crystal & space group & case & functional & result \\
\hline
monoclinic InSe & - & - & PBE+D3(BJ) & average interlayer spacing 4.208 angstrom \\
monoclinic GeSi$_3$ & P2$_1$/m & (010)-oriented surface, H-terminated 5.8 Å slab & RPBE & electron affinity (EA) 2.99 eV \\